Simulation summary

| Formula | Space group | Case | Theory | Mean outward relaxation of the nearest neighbours around the defect [Å] | Largest displacement magnitude among host-lattice atoms [Å] |
|---|---|---|---|---|---|
| Sc6Al2CN | Fm-3m, no. 225 | neutral Sc_Al, 40-atom simulation cell | r²SCAN | 0.046 | 0.049 |
| Hf2Ti2CN3 | R3m, no. 160 | neutral Hf_Ti (next to 6 N), 32-atom simulation cell | r²SCAN | 0.026 | 0.044 |